Computed values

DFT (LDA) run on Au3InSnBi in R3 finished: electronic DOS in a window of about ±0.4 eV centered on the Fermi energy = 0.415 states/eV per atom
OFR2 run on K2MnCl4Br2 in I4/mmm, Re substituting for Mn (Re(Mn)), substituted fraction x = 1/4 finished: M_tot per cell = 12 μB, largest on-site spin moment = 2.943 μB
r2SCAN-L run on Hf4C3S in R-3m, neutral Hf vacancy (V(Hf)) (3-fold site), relative to the pure elements, supercell of 32 atoms (remark: doubtful: it includes the strain energy of another functional's geometry) finished: ΔEf = 2.6 eV
SCAN+rVV10 run on Cd6SSeTe4 in Cm, neutral Te vacancy (V(Te)) (site 2 of 4), relative to the pure elements, supercell of 24 atoms (remark: doubtful: it includes the strain energy of another functional's geometry) finished: ΔEf = 2.6 eV
DFT-HSE06 run on Sc4ZnS2 in Cmcm finished: electronic DOS in a window of about ±0.4 eV centered on the Fermi energy = 0.483 states/eV per atom
PET-OMat-S (machine-learned potential) run on Hf2IrCo2 in P4/mbm finished: elastic tensor component C44 = 69.60 GPa, isotropic Poisson ratio (VRH) = 0.360, vL (polycrystal) = 4.236 km s⁻¹, speed of sound (shear waves, polycrystal) = 1.984 km s⁻¹, elastic-constant Debye temperature TD = 268.0 K
DFT-r2SCAN run on CrRu in Pm-3m finished: electronic DOS in a window of about ±0.4 eV centered on the Fermi energy = 1.267 states/eV per atom, spin polarization near EF = 84.47 %, largest on-site spin moment = 2.608 μB
DFT-PBEsol run on TiNb2Ge6 in C222, (001) surface, 6.8 Å film finished: electron work function = 4.2 eV